PBEsol run on Sc2AlN3 in Cmcm, (001) surface, 8.7 Å film (remark: doubtful: it includes the strain energy of another functional's geometry) finished: E_surf = 1.17 J/m2
r2SCAN run on monoclinic sodium nickelate, (100) surface plane, 5.0 Å film finished: E_surf = 1.25 J/m2
RPBE run on ordered Hg₀.₅Zn₀.₅Se in P3m1, #156, (112̄0) surface plane, 8.3 Å film (remark: doubtful: it includes the strain energy of another functional's geometry) finished: E_surf = 0.07 J/m2
MACE-MPA-0 (machine-learned potential) run on HfZrTiN₃ in Imm2, #44, (010) surface plane, 6.7 Å film finished: E_surf = 1.39 J/m2
CHGNet 0.3.0+D3(BJ) (machine-learned potential) run on BaAg₂TiSe₄ in I222, #23, (001) surface plane, 8.4 Å film finished: E_surf = 0.36 J/m2
EAM (force field) run on CoNiCu2 in I-4m2, (100) surface, 3.5 Å film finished: E_surf = 1.77 J/m2
PET-MAD-S 1.6+D3(BJ) (machine-learned potential) run on Li2O in Fm-3m, (111) surface, 5.3 Å film finished: E_surf = 0.99 J/m2
PBE run on HfMoN₂ in P6̄m2, #187, (112̄0) surface plane, 7.3 Å film (remark: doubtful: it includes the strain energy of another functional's geometry) finished: E_surf = 2.22 J/m2